Relaxed structures from a DFT study of interstitial Pt in Ga7AlAs8 (F-43m)

They can include metastable forms and reference structures, such as a clean host or a free molecule. Learned potentials proposed many of the starting structures, and made any amorphous part.

A periodic cell (Al4As32Ga28Pt, charge +2), relaxed in r2SCAN:
65
Lattice="0 11.3396 0 -11.3396 0 0 0 0 11.3396" pbc="T T T"
Al -5.551 0.016 0.045
Ga -2.798 8.504 0.006
Al -11.336 5.615 0.052
Ga -8.499 8.561 0.138
As -7.095 1.402 1.396
As -1.441 1.437 1.417
As -9.896 4.232 1.434
As -4.279 4.27 1.395
As -7.089 7.088 1.445
As -1.416 7.073 1.403
As -4.224 9.889 1.438
As -10.009 9.956 1.43
Ga -8.507 0.01 2.817
Ga -2.834 0.012 2.839
Ga -5.664 2.846 2.821
Ga 0 2.836 2.831
Ga -8.51 5.676 2.844
Ga -2.845 5.67 2.812
Ga -5.667 8.502 2.846
Ga -0.062 8.512 2.83
As -9.934 1.42 4.243
As -4.276 1.422 4.242
As -1.444 4.246 4.228
As -9.983 7.087 4.2
As -4.24 7.09 4.237
As -7.107 9.925 4.221
As -7.097 4.268 4.26
As -1.432 9.944 4.255
Ga -5.727 0.027 5.64
Ga -0.042 5.691 5.632
Ga -8.575 8.527 5.58
Ga -2.843 8.516 5.65
Al -0.004 0.006 5.662
Ga -8.506 2.848 5.654
Ga -2.837 2.828 5.656
Al -5.556 5.624 5.652
As -7.212 6.964 6.869
As -10.012 4.23 7.044
As -4.275 9.969 7.039
As -7.106 1.445 7.08
As -1.431 1.414 7.061
As -4.225 4.231 7.115
As -1.45 7.095 7.063
As -9.935 9.929 7.075
Ga -8.507 5.521 8.45
Ga -2.841 0.021 8.489
Ga -8.574 0.084 8.477
Ga -5.667 2.821 8.504
Ga -0.062 2.837 8.496
Ga -2.803 5.665 8.503
Ga -5.488 8.53 8.522
Ga -0.057 8.544 8.461
Pt -7.797 7.952 9.038
As -4.239 1.431 9.915
As -9.98 1.464 9.917
As -7.089 4.218 9.919
As -1.416 4.267 9.93
As -10.03 7.098 9.895
As -4.211 7.069 9.942
As -1.45 9.942 9.908
As -7.197 10.129 10.028
Ga -0.038 0.033 11.314
Ga -8.509 2.821 11.332
Ga -2.843 2.856 11.336
Ga -5.703 5.688 11.318

A periodic cell (Al8As64Ga56Pt), relaxed in r2SCAN:
129
Lattice="-11.3396 0 11.3396 0 11.3396 11.3396 -11.3396 11.3396 0" pbc="T T T"
Ga -2.831 2.831 0
Ga -8.504 8.505 -0.001
As -1.41 1.416 1.418
As -4.223 4.272 1.419
As -7.064 7.113 1.419
As -9.919 9.926 1.416
Ga -5.627 2.85 2.834
Ga -8.489 5.704 2.825
As -7.099 4.239 4.235
As -4.259 7.077 4.246
As -12.751 9.924 4.241
As -4.226 1.429 4.257
As -1.403 4.258 4.254
As -9.905 7.107 4.255
As -7.075 9.93 4.254
As -9.914 12.76 4.251
Al -5.685 5.658 5.649
Ga -8.491 2.841 5.711
Ga -11.305 5.694 5.687
Ga -14.162 8.512 5.668
Ga -8.497 8.517 5.674
Ga -2.846 8.488 5.662
Al -11.339 11.345 5.657
Ga -16.982 11.369 5.686
Ga -14.16 14.181 5.676
As -7.066 1.424 7.11
As -9.911 4.266 7.108
As -4.263 4.255 7.071
As -12.743 7.1 7.093
As -7.087 7.076 7.075
As -1.415 7.084 7.084
As -15.576 9.929 7.091
As -9.928 9.928 7.072
As -4.252 9.919 7.082
As -12.751 12.752 7.08
As -7.081 12.761 7.088
As -9.912 15.594 7.086
Ga -14.16 5.672 8.504
Ga -8.497 5.676 8.515
Ga -2.844 5.662 8.489
Ga -17 8.514 8.506
Ga -11.329 8.522 8.515
Ga -5.672 8.491 8.489
Ga -14.154 11.341 8.516
Ga -8.508 11.336 8.484
Ga -2.836 11.339 8.507
Ga -16.995 14.178 8.514
Ga -11.336 14.169 8.487
As -9.917 1.417 9.923
As -12.752 4.241 9.919
As -7.078 4.256 9.93
As -15.569 7.103 9.919
As -9.925 7.078 9.919
As -4.251 7.083 9.917
As -18.433 9.922 9.918
As -12.721 9.95 9.947
As -7.107 9.897 9.898
As -1.414 9.919 9.918
As -15.594 12.749 9.919
As -9.906 12.766 9.894
As -4.247 12.752 9.915
As -12.776 15.57 9.9
As -7.037 15.634 9.902
As -9.924 18.43 9.914
Ga -8.464 14.214 11.24
Ga -11.337 -0.001 11.337
Al -11.34 5.664 11.332
Ga -14.154 8.523 11.34
Ga -8.509 8.481 11.332
Ga -2.834 8.508 11.337
Al -17.018 11.343 11.331
Al -5.662 11.286 11.273
Ga -19.84 14.177 11.343
Ga -14.191 14.166 11.333
Ga -17.003 17.012 11.346
Al -11.401 17.029 11.273
Ga -16.979 5.697 11.354
Ga -11.295 11.379 11.378
As -12.752 7.08 12.746
As -15.6 9.927 12.739
As -4.254 9.926 12.738
As -6.932 12.746 12.711
As -9.928 15.749 12.686
As -12.759 18.431 12.746
As -9.921 4.259 12.752
As -7.081 7.09 12.762
As -9.914 9.883 12.756
As -18.421 12.758 12.757
As -12.791 12.759 12.76
As -15.585 15.593 12.759
Pt -9.186 13.493 13.564
Ga -14.158 5.68 14.175
Ga -16.993 8.519 14.172
Ga -11.339 8.482 14.164
Ga -8.472 11.218 14.208
Ga -19.838 11.343 14.175
Ga -14.194 11.332 14.161
Ga -2.834 11.338 14.167
Ga -22.67 14.178 14.173
Ga -17.007 14.178 14.176
Ga -11.45 14.193 14.213
Ga -19.837 17.004 14.175
Ga -14.169 17.019 14.171
Ga -16.988 19.844 14.169
Ga -11.335 19.843 14.168
As -9.91 7.091 15.59
As -12.781 9.894 15.564
As -7.036 9.911 15.625
As -15.582 12.76 15.589
As -18.413 15.599 15.597
As -12.756 15.632 15.626
As -15.579 18.43 15.593
As -9.939 12.698 15.782
Ga -17.002 11.348 17.01
Al -11.418 11.272 17.026
Ga -19.835 14.179 17.005
Ga -14.169 14.175 17.014
Ga -22.667 17.014 17.009
Al -17.001 17.022 17.009
Ga -19.84 19.85 17.016
As -9.934 9.923 18.421
As -12.765 12.749 18.433
As -15.582 15.602 18.419
As -18.417 18.435 18.427
Ga -8.506 11.339 19.838
Ga -16.989 14.179 19.835
Ga -11.334 14.169 19.841
Ga -19.837 17.021 19.84
Ga -22.672 19.845 19.842

A periodic cell (Al4As32Ga28Pt), relaxed in r2SCAN with forces of up to 0.15 eV/Å left:
65
Lattice="0 11.3396 0 -11.3396 0 0 0 0 11.3396" pbc="T T T"
Ga -8.48 8.489 0.009
As -4.229 4.172 1.216
As -7.151 1.413 1.376
As -1.382 1.387 1.442
As -9.95 4.271 1.39
As -7.068 7.065 1.429
As -1.414 7.159 1.358
As -9.92 9.912 1.401
As -4.274 9.951 1.401
Ga -2.7 5.69 2.75
Ga -8.541 0.008 2.826
Ga -11.313 2.84 2.837
Ga -5.717 2.759 2.782
Ga -8.549 5.677 2.825
Ga -0.007 8.528 2.829
Ga -5.692 8.557 2.831
Ga -2.85 11.334 2.833
Pt -4.928 5.047 3.461
As -4.279 1.403 4.231
As -1.383 4.26 4.233
As -9.947 7.108 4.24
As -1.417 9.937 4.244
As -7.122 9.954 4.241
As -9.941 1.402 4.26
As -7.228 4.249 4.29
As -4.295 7.265 4.341
Ga -2.893 2.894 5.616
Al -0.032 0.018 5.674
Ga -8.519 2.757 5.722
Ga -11.319 5.662 5.658
Al -5.728 5.719 5.723
Ga -8.534 8.532 5.656
Ga -2.742 8.513 5.725
Ga -5.664 11.324 5.66
As -1.461 1.459 7.043
As -7.059 1.392 7.11
As -9.922 4.241 7.077
As -4.284 4.282 7.093
As -7.145 7.128 7.101
As -1.382 7.055 7.116
As -9.943 9.944 7.082
As -4.242 9.912 7.073
Ga -2.839 0.011 8.466
Ga -5.659 2.846 8.512
Ga -0.019 2.836 8.469
Ga -8.54 5.683 8.493
Ga -2.853 5.664 8.506
Ga -11.325 8.51 8.515
Ga -5.683 8.521 8.486
Ga -8.513 11.336 8.507
As -9.947 1.42 9.9
As -4.251 1.395 9.905
As -7.119 4.264 9.887
As -1.413 4.253 9.898
As -9.925 7.092 9.939
As -4.273 7.1 9.894
As -7.094 9.926 9.92
As -1.429 9.934 9.899
Al -5.686 0.016 11.326
Ga -2.737 2.74 11.28
Ga -8.542 2.859 11.304
Ga -5.679 5.664 11.289
Al -0.023 5.68 11.32
Ga -2.883 8.543 11.3
Ga -11.334 11.325 11.327

A periodic cell (Al4As32Ga28Pt, charge +2), relaxed in HSE06 with forces of up to 0.11 eV/Å left:
65
Lattice="0 11.3396 0 -11.3396 0 0 0 0 11.3396" pbc="T T T"
Al -5.657 0.008 0.01
Al -0.001 5.685 0.013
Ga -8.466 8.506 0.004
Ga -11.305 11.324 0.002
As -4.303 4.148 1.243
As -7.162 1.396 1.388
As -9.936 4.263 1.41
As -7.063 7.093 1.431
As -1.433 7.125 1.4
As -9.903 9.91 1.41
As -4.244 9.95 1.419
As -1.359 1.383 1.466
Ga -5.622 2.664 2.758
Ga -8.552 5.72 2.803
Ga -11.326 8.518 2.832
Ga -5.691 8.583 2.829
Ga -8.539 -0.001 2.852
Ga -11.292 2.841 2.852
Ga -2.69 5.707 2.89
Ga -2.821 11.325 2.851
Pt -5.059 5.088 3.416
As -7.203 4.257 4.234
As -9.904 1.435 4.28
As -4.228 1.386 4.27
As -1.377 4.243 4.282
As -9.933 7.11 4.259
As -7.111 9.957 4.26
As -1.363 9.954 4.25
As -4.319 7.273 4.375
Al -11.321 0.023 5.696
Ga -2.844 2.855 5.672
Ga -11.289 5.667 5.684
Ga -8.515 8.537 5.664
Ga -2.653 8.539 5.74
Ga -5.651 11.319 5.67
Ga -8.478 2.764 5.763
Al -5.613 5.73 5.814
As -7.022 1.391 7.131
As -1.421 1.434 7.082
As -9.894 4.248 7.092
As -4.228 4.25 7.134
As -7.148 7.103 7.101
As -1.359 7.05 7.138
As -9.917 9.94 7.104
As -4.236 9.9 7.081
Ga -8.488 0.002 8.518
Ga -2.802 0.01 8.511
Ga -11.319 2.828 8.491
Ga -5.641 2.845 8.541
Ga -8.531 5.683 8.529
Ga -2.823 5.669 8.537
Ga -11.302 8.518 8.535
Ga -5.658 8.503 8.494
As -9.92 1.415 9.92
As -7.105 4.257 9.9
As -1.363 4.268 9.903
As -4.25 7.1 9.911
As -7.068 9.93 9.92
As -1.411 9.927 9.931
As -4.236 1.429 9.96
As -9.918 7.101 9.958
Ga -2.654 2.778 11.315
Ga -8.521 2.868 11.319
Ga -5.694 5.691 11.283
Ga -2.86 8.532 11.328

A periodic cell (Al4As32Ga28Pt, charge +1, net moment 1 μB), relaxed in HSE06:
65
Lattice="0 11.3396 0 -11.3396 0 0 0 0 11.3396" pbc="T T T"
Al -5.66 0.009 0.005
Al -0.002 5.679 0.009
Ga -8.466 8.495 0.015
Ga -11.308 11.325 0.002
As -4.241 4.177 1.245
As -7.142 1.403 1.39
As -9.932 4.266 1.412
As -7.053 7.082 1.438
As -1.416 7.134 1.393
As -9.897 9.915 1.414
As -4.25 9.947 1.419
As -1.357 1.383 1.466
Ga -5.635 2.7 2.761
Ga -8.544 5.706 2.821
Ga -11.327 8.525 2.834
Ga -5.677 8.565 2.843
Ga -2.825 11.325 2.849
Ga -8.528 0.008 2.851
Ga -11.298 2.845 2.856
Ga -2.703 5.708 2.852
Pt -5.036 5.071 3.436
As -9.915 1.423 4.282
As -4.236 1.392 4.259
As -7.213 4.25 4.269
As -1.376 4.254 4.273
As -9.931 7.114 4.257
As -1.377 9.946 4.255
As -7.102 9.955 4.258
As -4.28 7.261 4.364
Al -11.334 0.017 5.696
Ga -2.852 2.866 5.66
Ga -11.294 5.666 5.679
Ga -8.513 8.534 5.665
Ga -2.682 8.534 5.748
Ga -5.647 11.322 5.671
Ga -8.493 2.756 5.76
Al -5.654 5.721 5.784
As -7.028 1.389 7.132
As -1.425 1.443 7.076
As -9.9 4.245 7.095
As -4.241 4.263 7.123
As -7.133 7.116 7.108
As -1.36 7.05 7.137
As -9.917 9.939 7.102
As -4.226 9.913 7.088
Ga -2.811 0.012 8.504
Ga -11.328 2.831 8.495
Ga -5.64 2.845 8.537
Ga -8.524 5.682 8.519
Ga -2.831 5.67 8.534
Ga -11.304 8.512 8.534
Ga -5.659 8.516 8.497
Ga -8.491 11.337 8.523
As -9.917 1.419 9.922
As -4.233 1.416 9.945
As -7.098 4.262 9.904
As -1.378 4.262 9.912
As -4.252 7.106 9.914
As -7.071 9.926 9.931
As -1.406 9.93 9.925
As -9.914 7.093 9.957
Ga -2.682 2.756 11.31
Ga -8.518 2.867 11.323
Ga -5.677 5.68 11.296
Ga -2.854 8.536 11.327

A periodic cell (Al4As32Ga28Pt), relaxed in HSE06:
65
Lattice="0 11.3396 0 -11.3396 0 0 0 0 11.3396" pbc="T T T"
Ga -8.486 8.48 0.01
As -4.136 4.269 1.217
As -7.149 1.416 1.359
As -1.382 1.378 1.445
As -9.946 4.279 1.4
As -7.07 7.064 1.43
As -1.406 7.16 1.366
As -9.911 9.919 1.401
As -4.271 9.947 1.396
Ga -5.675 2.713 2.735
Ga -8.529 0.013 2.827
Ga -11.324 2.849 2.835
Ga -8.552 5.693 2.839
Ga -2.737 5.725 2.782
Ga -5.68 8.541 2.824
Ga -0.008 8.542 2.825
Ga -2.846 11.32 2.836
Pt -5.039 4.932 3.454
As -4.266 1.389 4.231
As -1.399 4.272 4.235
As -9.956 7.123 4.239
As -7.107 9.948 4.235
As -9.949 1.401 4.255
As -4.245 7.211 4.274
As -1.42 9.93 4.253
As -7.264 4.293 4.35
Ga -2.889 2.89 5.618
Ga -8.533 8.537 5.649
Al -0.034 0.016 5.675
Ga -8.521 2.739 5.72
Ga -11.319 5.662 5.658
Al -5.733 5.725 5.723
Ga -2.759 8.502 5.723
Ga -5.661 11.319 5.657
As -1.45 1.465 7.046
As -7.056 1.387 7.11
As -9.914 4.24 7.073
As -4.283 4.287 7.084
As -1.386 7.054 7.116
As -7.127 7.154 7.099
As -9.941 9.946 7.081
As -4.24 9.916 7.074
Ga -8.515 0 8.511
Ga -2.833 0.017 8.467
Ga -5.655 2.849 8.507
Ga -0.02 2.855 8.474
Ga -8.522 5.689 8.482
Ga -2.857 5.665 8.511
Ga -11.325 8.51 8.513
Ga -5.68 8.541 8.496
As -9.94 1.438 9.899
As -4.254 1.399 9.906
As -7.101 4.272 9.888
As -1.422 4.254 9.909
As -9.926 7.085 9.932
As -4.269 7.116 9.894
As -7.1 9.93 9.931
As -1.419 9.942 9.9
Al -5.683 0.011 11.323
Ga -2.746 2.731 11.293
Ga -8.538 2.883 11.302
Ga -5.668 5.677 11.294
Al -0.025 5.678 11.327
Ga -2.864 8.543 11.303
Ga -11.321 11.332 11.325

A periodic cell (Al4As32Ga28Pt, charge +4), relaxed in HSE06:
65
Lattice="0 11.3396 0 -11.3396 0 0 0 0 11.3396" pbc="T T T"
Ga -8.475 2.827 0.009
Al -0.016 5.65 0.017
Ga -2.84 8.528 0.008
Al -5.705 11.301 0.049
As -7.122 1.386 1.429
As -9.875 4.275 1.389
As -7.087 7.085 1.433
As -1.389 7.131 1.389
As -9.923 9.921 1.433
As -4.279 9.883 1.429
As -1.461 1.25 1.463
As -4.415 4.207 1.462
Pt -2.24 3.423 2.244
Ga -11.139 2.839 2.831
Ga -8.475 5.656 2.839
Ga -2.83 5.865 2.826
Ga -5.688 8.498 2.843
Ga -0.005 8.528 2.84
Ga -8.507 11.318 2.843
Ga -5.765 2.758 2.91
Ga -2.907 11.237 2.911
As -9.888 7.115 4.209
As -9.938 1.356 4.313
As -4.279 1.387 4.277
As -7.123 4.237 4.282
As -4.31 7.068 4.313
As -7.099 9.906 4.27
As -1.427 9.882 4.281
As -1.463 4.206 4.417
Ga -8.507 2.825 5.691
Al -5.704 5.616 5.708
Ga -11.233 5.774 5.687
Ga -8.5 8.505 5.688
Ga -2.841 8.498 5.691
Ga -5.691 11.315 5.69
Al -0.049 11.3 5.708
Ga -2.909 2.755 5.768
As -7.099 1.393 7.099
As -1.429 1.387 7.124
As -9.923 4.236 7.086
As -4.279 4.236 7.124
As -7.094 7.077 7.094
As -1.432 7.084 7.087
As -9.927 9.911 7.095
As -4.272 9.908 7.098
Ga -5.69 2.824 8.508
Ga -0.005 2.827 8.478
Ga -8.51 5.694 8.51
Ga -2.838 5.658 8.477
Ga -11.313 8.497 8.512
Ga -5.687 8.506 8.5
Ga -8.501 11.318 8.502
Ga -2.842 11.317 8.508
As -4.31 1.356 9.938
As -9.89 1.456 9.891
As -7.087 4.234 9.922
As -1.389 4.276 9.875
As -9.941 7.066 9.94
As -4.21 7.115 9.888
As -7.094 9.911 9.928
As -1.434 9.919 9.923
Ga -2.832 2.844 11.142
Ga -5.689 5.774 11.232
Ga -11.236 11.321 11.235
Ga -8.511 8.498 11.314

A periodic cell (Al4As32Ga28Pt, charge +3, net moment 1 μB), relaxed in HSE06:
65
Lattice="0 11.3396 0 -11.3396 0 0 0 0 11.3396" pbc="T T T"
Ga -8.479 2.828 0.011
Al -0.03 5.634 0.027
Ga -2.838 8.528 0.008
Al -5.71 11.296 0.046
As -1.478 1.256 1.429
As -7.122 1.383 1.429
As -4.417 4.18 1.405
As -9.874 4.274 1.401
As -7.098 7.096 1.427
As -1.391 7.131 1.397
As -9.921 9.915 1.423
As -4.282 9.883 1.429
Pt -2.225 3.437 2.219
Ga -8.474 5.662 2.841
Ga -5.69 8.496 2.847
Ga -0.003 8.532 2.841
Ga -8.506 11.308 2.842
Ga -5.753 2.763 2.894
Ga -11.155 2.874 2.88
Ga -2.799 5.84 2.854
Ga -2.904 11.252 2.899
As -9.885 7.12 4.215
As -9.939 1.343 4.293
As -4.273 1.394 4.273
As -7.118 4.23 4.275
As -4.306 7.053 4.29
As -7.089 9.911 4.271
As -1.433 9.886 4.276
As -1.423 4.213 4.424
Ga -8.518 2.821 5.683
Al -5.701 5.615 5.702
Ga -11.232 5.791 5.707
Ga -8.494 8.51 5.691
Ga -2.848 8.49 5.682
Ga -5.685 11.326 5.693
Al -0.048 11.301 5.706
Ga -2.894 2.769 5.755
As -7.104 1.401 7.097
As -1.431 1.386 7.119
As -9.922 4.239 7.088
As -4.277 4.233 7.119
As -7.09 7.073 7.091
As -1.428 7.096 7.095
As -9.929 9.912 7.094
As -4.269 9.903 7.092
Ga -5.693 2.829 8.514
Ga -0.011 2.828 8.481
Ga -8.505 5.689 8.519
Ga -2.838 5.658 8.478
Ga -11.315 8.501 8.526
Ga -5.687 8.504 8.502
Ga -8.504 11.322 8.505
Ga -2.834 11.305 8.508
As -4.32 1.333 9.912
As -9.892 1.457 9.892
As -7.08 4.244 9.935
As -1.405 4.265 9.877
As -9.952 7.048 9.946
As -4.212 7.115 9.889
As -7.1 9.906 9.926
As -1.42 9.924 9.934
Ga -2.869 2.829 11.145
Ga -5.683 5.785 11.267
Ga -8.523 8.491 11.319
Ga -11.239 11.336 11.266

A periodic cell (Al4As32Ga28Pt, charge +3, net moment 1 μB), relaxed in DD-RSH-CAM:
65
Lattice="0 11.3396 0 -11.3396 0 0 0 0 11.3396" pbc="T T T"
Ga -8.479 2.83 0.011
Al -0.031 5.633 0.029
Ga -2.837 8.527 0.008
Al -5.711 11.295 0.048
As -1.469 1.258 1.424
As -7.118 1.383 1.428
As -4.414 4.189 1.403
As -9.881 4.272 1.4
As -7.098 7.095 1.427
As -1.392 7.125 1.396
As -9.921 9.915 1.423
As -4.282 9.886 1.427
Pt -2.232 3.43 2.225
Ga -8.475 5.66 2.839
Ga -5.689 8.497 2.847
Ga -0.005 8.531 2.84
Ga -8.505 11.308 2.842
Ga -5.748 2.768 2.891
Ga -11.162 2.869 2.881
Ga -2.804 5.834 2.857
Ga -2.899 11.257 2.895
As -9.884 7.121 4.211
As -9.943 1.337 4.298
As -4.271 1.396 4.271
As -7.116 4.232 4.276
As -4.313 7.049 4.295
As -7.088 9.912 4.272
As -1.431 9.889 4.277
As -1.419 4.22 4.419
Ga -8.519 2.82 5.682
Ga -2.89 2.773 5.749
Al -5.702 5.612 5.704
Ga -11.233 5.791 5.704
Ga -8.495 8.51 5.69
Ga -2.849 8.49 5.681
Ga -5.683 11.328 5.692
Al -0.05 11.3 5.707
As -7.104 1.401 7.097
As -1.429 1.386 7.116
As -9.924 4.239 7.087
As -4.277 4.234 7.116
As -7.089 7.07 7.089
As -1.428 7.095 7.095
As -9.932 9.914 7.093
As -4.269 9.903 7.091
Ga -5.692 2.829 8.514
Ga -0.012 2.83 8.481
Ga -8.506 5.687 8.519
Ga -2.836 5.657 8.479
Ga -11.316 8.501 8.527
Ga -5.685 8.504 8.502
Ga -8.504 11.323 8.505
Ga -2.834 11.306 8.508
As -4.324 1.328 9.916
As -9.891 1.46 9.889
As -7.079 4.245 9.937
As -1.404 4.265 9.883
As -9.957 7.044 9.95
As -4.209 7.116 9.888
As -7.098 9.908 9.928
As -1.419 9.925 9.936
Ga -2.87 2.826 11.152
Ga -11.237 -0.001 11.266
Ga -5.68 5.787 11.267
Ga -8.524 8.49 11.32

A periodic cell (Al4As32Ga28Pt, charge +2), relaxed in DD-RSH-CAM:
65
Lattice="0 11.3396 0 -11.3396 0 0 0 0 11.3396" pbc="T T T"
Al -5.658 0.008 0.011
Al -0.001 5.684 0.013
Ga -8.462 8.505 0.006
Ga -11.304 11.324 0.002
As -4.292 4.152 1.25
As -7.161 1.393 1.384
As -9.938 4.267 1.408
As -7.062 7.09 1.433
As -1.43 7.125 1.393
As -9.902 9.908 1.409
As -4.246 9.954 1.417
As -1.358 1.381 1.469
Ga -5.628 2.672 2.76
Ga -8.548 5.715 2.809
Ga -11.327 8.517 2.83
Ga -5.687 8.58 2.831
Ga -8.541 -0.001 2.851
Ga -11.292 2.842 2.853
Ga -2.694 5.71 2.884
Ga -2.823 11.327 2.853
Pt -5.063 5.092 3.416
As -7.202 4.253 4.247
As -9.91 1.431 4.285
As -4.232 1.391 4.27
As -1.381 4.246 4.278
As -9.934 7.111 4.258
As -7.11 9.957 4.258
As -1.36 9.959 4.251
As -4.311 7.267 4.377
Al -11.323 0.022 5.697
Ga -2.845 2.857 5.67
Ga -11.288 5.666 5.682
Ga -8.515 8.537 5.662
Ga -2.65 8.537 5.737
Ga -5.649 11.318 5.669
Ga -8.479 2.76 5.765
Al -5.62 5.728 5.808
As -7.019 1.389 7.133
As -1.421 1.434 7.078
As -9.895 4.246 7.091
As -4.233 4.254 7.128
As -1.358 7.047 7.139
As -7.147 7.101 7.098
As -9.919 9.942 7.102
As -4.235 9.898 7.078
Ga -8.488 0.003 8.519
Ga -2.804 0.01 8.51
Ga -11.319 2.828 8.49
Ga -5.64 2.846 8.542
Ga -8.533 5.682 8.529
Ga -2.826 5.669 8.536
Ga -11.302 8.518 8.535
Ga -5.658 8.502 8.493
As -9.921 1.417 9.92
As -7.104 4.259 9.901
As -1.361 4.271 9.904
As -4.252 7.1 9.911
As -7.065 9.932 9.921
As -1.412 9.928 9.93
As -4.238 1.428 9.964
As -9.92 7.099 9.962
Ga -2.652 2.781 11.319
Ga -8.52 2.869 11.319
Ga -5.689 5.689 11.288
Ga -2.862 8.533 11.327

A periodic cell (Al4As32Ga28Pt, charge +1, net moment 1 μB), relaxed in DD-RSH-CAM:
65
Lattice="0 11.3396 0 -11.3396 0 0 0 0 11.3396" pbc="T T T"
Al -5.662 0.008 0.005
Al -0.003 5.678 0.009
Ga -8.463 8.493 0.017
Ga -11.307 11.325 0.002
As -4.233 4.179 1.252
As -7.142 1.4 1.385
As -9.933 4.27 1.41
As -7.051 7.08 1.44
As -1.412 7.135 1.387
As -9.896 9.914 1.413
As -4.252 9.95 1.416
As -1.356 1.381 1.468
Ga -5.641 2.705 2.762
Ga -8.539 5.701 2.825
Ga -2.706 5.712 2.847
Ga -11.326 8.525 2.833
Ga -5.674 8.562 2.844
Ga -8.529 0.007 2.85
Ga -11.299 2.846 2.856
Ga -2.827 11.327 2.851
Pt -5.041 5.076 3.435
As -9.92 1.419 4.285
As -4.24 1.397 4.259
As -7.21 4.245 4.28
As -1.38 4.256 4.27
As -9.931 7.113 4.256
As -7.102 9.955 4.256
As -1.373 9.95 4.256
As -4.274 7.255 4.367
Al -11.336 0.017 5.697
Ga -2.853 2.868 5.658
Ga -11.294 5.665 5.677
Ga -8.514 8.535 5.663
Ga -2.678 8.533 5.747
Ga -5.646 11.322 5.67
Ga -8.494 2.752 5.762
Al -5.66 5.72 5.78
As -7.025 1.387 7.134
As -1.425 1.443 7.072
As -9.9 4.244 7.094
As -4.246 4.266 7.117
As -1.359 7.047 7.139
As -7.132 7.115 7.106
As -9.92 9.942 7.099
As -4.225 9.911 7.086
Ga -2.812 0.012 8.503
Ga -11.328 2.832 8.494
Ga -5.639 2.846 8.538
Ga -8.525 5.681 8.519
Ga -2.833 5.669 8.533
Ga -11.304 8.512 8.535
Ga -5.658 8.515 8.496
Ga -8.491 11.337 8.524
As -9.918 1.42 9.922
As -4.235 1.414 9.949
As -7.097 4.264 9.904
As -1.377 4.265 9.912
As -4.253 7.106 9.914
As -7.068 9.927 9.932
As -1.407 9.931 9.924
As -9.916 7.091 9.961
Ga -2.68 2.758 11.313
Ga -8.518 2.868 11.321
Ga -5.673 5.678 11.3
Ga -2.855 8.537 11.325

A periodic cell (Al4As32Ga28Pt), relaxed in DD-RSH-CAM:
65
Lattice="0 11.3396 0 -11.3396 0 0 0 0 11.3396" pbc="T T T"
Ga -8.484 8.477 0.011
As -4.135 4.265 1.225
As -7.15 1.415 1.353
As -1.381 1.377 1.447
As -9.948 4.282 1.398
As -7.068 7.062 1.432
As -1.401 7.161 1.359
As -9.909 9.918 1.4
As -4.274 9.95 1.393
Ga -5.679 2.718 2.735
Ga -8.529 0.013 2.826
Ga -11.325 2.85 2.836
Ga -8.549 5.689 2.841
Ga -2.738 5.73 2.78
Ga -5.677 8.538 2.826
Ga -0.006 8.543 2.824
Ga -2.848 11.321 2.837
Pt -5.042 4.939 3.455
As -4.27 1.393 4.229
As -1.402 4.275 4.233
As -9.955 7.122 4.237
As -7.107 9.947 4.234
As -9.953 1.397 4.257
As -4.241 7.207 4.281
As -1.417 9.934 4.255
As -7.257 4.285 4.353
Ga -2.891 2.891 5.615
Ga -8.534 8.538 5.647
Al -0.036 0.016 5.676
Ga -8.522 2.734 5.721
Ga -11.318 5.662 5.658
Al -5.736 5.727 5.721
Ga -2.755 8.503 5.725
Ga -5.661 11.319 5.656
As -1.45 1.466 7.041
As -7.053 1.386 7.112
As -9.913 4.239 7.072
As -4.287 4.291 7.079
As -1.384 7.051 7.118
As -7.126 7.154 7.098
As -9.943 9.95 7.078
As -4.239 9.916 7.073
Ga -8.516 0.001 8.512
Ga -2.833 0.018 8.466
Ga -5.655 2.85 8.507
Ga -0.02 2.856 8.473
Ga -8.522 5.688 8.481
Ga -2.859 5.665 8.512
Ga -11.325 8.51 8.514
Ga -5.679 8.542 8.496
As -9.942 1.438 9.898
As -4.258 1.396 9.909
As -7.1 4.274 9.889
As -1.421 4.255 9.911
As -9.928 7.081 9.936
As -4.271 7.115 9.895
As -7.098 9.932 9.934
As -1.419 9.944 9.899
Al -5.685 0.011 11.324
Ga -2.747 2.73 11.295
Ga -8.54 2.884 11.299
Ga -5.665 5.674 11.298
Al -0.026 5.676 11.326
Ga -2.865 8.543 11.301
Ga -11.32 11.332 11.325

A periodic cell (Al4As32Ga28Pt, charge +4), relaxed in DD-RSH-CAM:
65
Lattice="0 11.3396 0 -11.3396 0 0 0 0 11.3396" pbc="T T T"
Ga -8.476 2.829 0.01
Al -0.018 5.648 0.019
Ga -2.838 8.527 0.009
Al -5.706 11.3 0.052
As -7.119 1.386 1.427
As -9.882 4.275 1.389
As -7.087 7.083 1.432
As -1.389 7.125 1.389
As -9.924 9.922 1.432
As -4.28 9.885 1.427
As -1.455 1.252 1.457
As -4.413 4.214 1.456
Pt -2.248 3.416 2.251
Ga -11.148 2.837 2.834
Ga -8.475 5.655 2.837
Ga -2.832 5.858 2.829
Ga -5.687 8.497 2.843
Ga -0.006 8.527 2.838
Ga -8.508 11.319 2.843
Ga -5.759 2.762 2.905
Ga -2.903 11.243 2.906
As -9.886 7.116 4.206
As -9.943 1.351 4.317
As -4.276 1.389 4.275
As -7.119 4.238 4.282
As -4.315 7.063 4.317
As -7.099 9.906 4.27
As -1.425 9.884 4.281
As -1.456 4.213 4.415
Ga -8.508 2.824 5.69
Al -5.705 5.613 5.709
Ga -11.233 5.774 5.683
Ga -8.5 8.505 5.687
Ga -2.841 8.498 5.69
Ga -5.69 11.317 5.688
Al -0.052 11.3 5.709
Ga -2.905 2.759 5.762
As -7.099 1.393 7.098
As -1.427 1.387 7.122
As -9.924 4.237 7.085
As -4.28 4.237 7.122
As -7.092 7.074 7.092
As -1.431 7.083 7.087
As -9.93 9.913 7.093
As -4.272 9.908 7.097
Ga -5.689 2.823 8.509
Ga -0.006 2.829 8.479
Ga -8.511 5.692 8.511
Ga -2.836 5.656 8.478
Ga -11.314 8.497 8.512
Ga -5.685 8.506 8.501
Ga -8.501 11.319 8.503
Ga -2.842 11.317 8.509
As -4.315 1.351 9.943
As -9.888 1.46 9.889
As -7.087 4.235 9.923
As -1.388 4.276 9.881
As -9.946 7.061 9.946
As -4.207 7.117 9.886
As -7.092 9.913 9.931
As -1.433 9.919 9.924
Ga -2.835 2.841 11.149
Ga -5.685 5.775 11.231
Ga -11.236 11.325 11.234
Ga -8.512 8.497 11.316
